Computed values

We ran DFT-r2SCAN on an Al vacancy near the interface of SiO2 on the polar faces of Al0.25Ga0.75N (0.6 Å into the Al0.25Ga0.75N from interface 1, the metal face, (0001), of Al0.25Ga0.75N against SiO2, at a site bonded to 3 N + 1 O) (remark: one site in one model; a metastable level in HSE06; a broken-symmetry spin state; the same calculation in HSE06 missed its lab check) and found that its E(0/-1) − E_V, with E_V of Al0.25Ga0.75N is 0.70 eV.

We ran TASK on the N_O substitutional defect near the Al2O3/Al0.25Ga0.75N(0001) interface (a-Al2O3/Al0.25Ga0.75N(000-1) N-face, interface 2, 1.7 Å into the a-Al2O3, site bonded to 3 Al) (remark: one site in one model; one charge is only metastable; the glass itself may hold the carrier; includes a wider rearrangement of the stack; not converged with the cell's size; the same calculation in HSE06 missed its lab check) and found that its E(+3/+2) − E_V, with E_V of Al0.25Ga0.75N is -0.55 eV and its E(+2/0) − E_V, with E_V of Al0.25Ga0.75N is -0.01 eV.

When an Al vacancy in the near-interface region of Si3N4 on polar-face Al0.25Ga0.75N (5.8 Å deep in Al0.25Ga0.75N, measured from interface 1 (metal-polar (0001) face of Al0.25Ga0.75N against Si3N4), 4 N neighbours) is calculated with TASK (remark: one site in one model; not converged with the cell's size; the same calculation in HSE06 missed its lab check), the E(-2/-3) − E_V, with E_V of Al0.25Ga0.75N is 1.64 eV.